Simulation summary

PBE predicts that the neodymium iron manganese germanide Nd2Fe3MnGe4 [P-4m2, tetragonal] has a heat of formation of -0.45 eV/atom.
PBE+D3 gives Cd3Se2Te2Zn [P3m1, trigonal] (remark: doubtful: it includes the strain energy of another functional's geometry) a heat of formation of -0.48 eV/atom.
PBE gives the cobalt indium carbide Co22InC6 [F-43m, cubic] a heat of formation of 0.10 eV/atom.
PBEsol predicts that ordered Sn0.375Si0.625 [R3m, rhombohedral] (remark: doubtful: it includes the strain energy of another functional's geometry) has a heat of formation of 0.15 eV/atom.
LDA predicts that manganese orthosilicate [I-42m, tetragonal] (remark: not the ground state) has a heat of formation of -2.00 eV/atom. Measurements on Mn2SiO4 (Pnma) find a formation enthalpy of -1730.5 kJ/mol (298 K).
LDA gives GePb3Te4 [P4/mmm, tetragonal] a heat of formation of -0.26 eV/atom.
MACE-MPA-0 (machine-learned potential) predicts that the titanium molybdenum nitride TiMo3N4 [P-6m2, hexagonal] has a heat of formation of -0.68 eV/atom.
PET-OMAD-S (machine-learned potential) gives SnBiSbSe4 [I-4m2] a heat of formation of -0.27 eV/atom.
LDA gives the W-Ta-Al compound WTaAl6 [C2/m, monoclinic] a heat of formation of -0.24 eV/atom.
PBEsol gives BiTaO4 [Cmmm] a heat of formation of -2.16 eV/atom.
r2SCAN gives Ta2Zr4CN5 [P3m1] a heat of formation of -1.26 eV/atom.
SevenNet-0 (machine-learned potential) predicts that PbSrTi2O6 [P4/mmm] has a heat of formation of -2.76 eV/atom.
LDA predicts that inverse spinel cadmium stannate [Imma, orthorhombic] (remark: doubtful: it includes the strain energy of another functional's geometry) has a heat of formation of -1.55 eV/atom.
SevenNet-0 (machine-learned potential) gives the zinc scandium aluminum oxide Zn2ScAl3O8 [R-3m, rhombohedral] a heat of formation of -2.70 eV/atom.
vdW-DF-C09 predicts that I2InNbP2 [P2/m, monoclinic] has a heat of formation of -0.25 eV/atom.
PBEsol predicts that VW3Si4 [Pmm2] has a heat of formation of -0.18 eV/atom.